Q: What does MACE-MPA-0 (machine-learned potential) give for the (0 1 0) face of CoCu7 [P21/m, no. 11] (6.2 Å film)?
A: The surface formation energy is 1.56 J m⁻².

Q: What does r2SCAN give for the (1 0 0) face of Ti2Ta2Zn [Fmmm, no. 69] (3.5 Å film)?
A: The surface formation energy is 2.18 J m⁻².

Q: What does SevenNet-l3i5 (machine-learned potential) give for the (0 0 1) face of TiNiAs [Pnma, no. 62] (10.6 Å film)?
A: The surface formation energy is 1.60 J m⁻².

Task: estimate the optPBE-vdW result for the (10-10) face of RuCoNi2 [R-3m, no. 166] (5.1 Å film) (remark: doubtful: it includes the strain energy of another functional's geometry).
Answer: surface formation energy 2.42 J m⁻²

Q: What does HSE06 give for the (10-10) surface of Ru5Rh [R32] (5.4 Å film) (remark: doubtful: it includes the strain energy of another functional's geometry)?
A: The surface formation energy is 3.58 J m⁻².

Q: What does PBEsol give for the (1 0 0) face of HfTi4MoN6 [C2/m, no. 12] (13.6 Å film)?
A: The surface formation energy is 2.69 J m⁻².

Q: What does PBEsol give for the (11-20) face of SrCuAs [P-6m2, no. 187] (10.4 Å film)?
A: The surface formation energy is 0.99 J m⁻².

Q: What does PBEsol give for the (100) surface of RbKPtTe2 [Imm2] (6.0 Å film)?
A: The surface formation energy is 0.69 J m⁻².

Q: What does HISS give for the (1 0 0) face of Al2SSe2 [Imm2, no. 44] (11.4 Å film) (remark: doubtful: it includes the strain energy of another functional's geometry)?
A: The surface formation energy is 0.48 J m⁻².

Q: What does HSE06 give for the (11-20) face of Nb4InC2Se [P-6m2, no. 187] (6.5 Å film) (remark: doubtful: it includes the strain energy of another functional's geometry)?
A: The surface formation energy is 2.12 J m⁻².

Q: What does r2SCAN give for the (0 1 0) face of Rb2Pd3S4 [Fddd, no. 70] (5.4 Å film)?
A: The surface formation energy is 0.79 J m⁻².

Task: estimate the HISS result for the (1 0 0) face of Ca2LaAu2 [P4/mbm, no. 127] (11.8 Å film) (remark: doubtful: it includes the strain energy of another functional's geometry).
Answer: surface formation energy 0.82 J m⁻²

Task: estimate the PBEsol result for the (110) surface of Sc4AgCu [P4/mmm] (9.1 Å film).
Answer: surface formation energy 1.21 J m⁻²

Task: estimate the HSE06 result for the (1 0 0) face of Ti5Au2Al [I4/mmm, no. 139] (4.0 Å film) (remark: doubtful: it includes the strain energy of another functional's geometry).
Answer: surface formation energy 1.82 J m⁻²

Q: What does r2SCAN give for the (1 0 1) face of Nb3IrPt2 [P4/mmm, no. 123] (5.5 Å film)?
A: The surface formation energy is 2.61 J m⁻².

Task: estimate the HSE06 result for the (10-10) face of LaNi2Ga [P63/mmc, no. 194] (14.4 Å film) (remark: doubtful: it includes the strain energy of another functional's geometry).
Answer: surface formation energy 1.57 J m⁻²

Task: estimate the PET-MAD-S 1.6 (machine-learned potential) result for the (11-20) face of Sc2NS [P63/mmc, no. 194] (6.6 Å film).
Answer: surface formation energy 1.75 J m⁻²

Task: estimate the HSE06 result for the (001) surface of FeCo5Ga6 [Immm] (18.1 Å film) (remark: doubtful: it includes the strain energy of another functional's geometry).
Answer: surface formation energy 1.99 J m⁻²

Task: estimate the rMS-RPBEl result for the (1 1 0) face of Ti2Fe [I4/mmm, no. 139] (6.3 Å film) (remark: doubtful: it includes the strain energy of another functional's geometry).
Answer: surface formation energy 2.14 J m⁻²

Q: What does MS0 give for the (0 1 0) face of MgZn2Se2Te [Cm, no. 8] (8.3 Å film) (remark: doubtful: it includes the strain energy of another functional's geometry)?
A: The surface formation energy is 0.38 J m⁻².

Task: estimate the SevenNet-0 (machine-learned potential) result for the (1 0 0) face of SrCo2Ga2 [I4/mmm, no. 139] (6.2 Å film).
Answer: surface formation energy 0.99 J m⁻²

Task: estimate the r2SCAN result for the (0 0 1) face of Nb4Au [C2/m, no. 12] (16.2 Å film).
Answer: surface formation energy 2.21 J m⁻²

Q: What does LDA give for the (0 1 0) face of InBiTe [Pnma, no. 62] (4.4 Å film) (remark: doubtful: it includes the strain energy of another functional's geometry)?
A: The surface formation energy is 0.47 J m⁻².

Q: What does optB86b-vdW give for the (0 0 1) face of PdCuSn [I4/mmm, no. 139] (13.5 Å film) (remark: doubtful: it includes the strain energy of another functional's geometry)?
A: The surface formation energy is 0.99 J m⁻².